Within r2SCAN+rVV10, a surface W atom (bonded to 2 O and 10 W, and to C of the adsorbate; 1.1 Å below the adsorbate-free surface's top heavy atom) beside the adsorbed product of the step ZnEt2 → ZnEt* + Et* on 0.5 ML O(3-fold hollow)/W(110)-(2×1) (surface coverage 0.88 nm⁻²) (remark: the product may have lower forms) is found to have a minimum W–O bond length of 2.06 angstrom, a distance from W to its farthest bonded O neighbor of 2.11 angstrom, a min. W-W bond distance of 2.61 angstrom, a max. W-W bond distance of 3.20 angstrom and a W–C bond length to the adsorbate of 2.51 angstrom.